Calculated properties

| crystal | symmetry | system | method | result |
|---|---|---|---|---|
| WMoS3Se | - | 2D form, -1% uniaxial strain in its plane, at right angles to a shortest lattice vector | Stillinger-Weber (force field) | softest optical mode frequency at q = 0 (negative if unstable) 130.9 cm^-1 |
| MgHf3C | Pm-3m, #221 | - | DFT-PBEsol | softest optical mode frequency at q = 0 (negative if unstable) 128.9 cm^-1; R at 589 nm 41.39 %; 589 nm refractive index 3.363; imaginary refractive index (193 nm) 2.139 |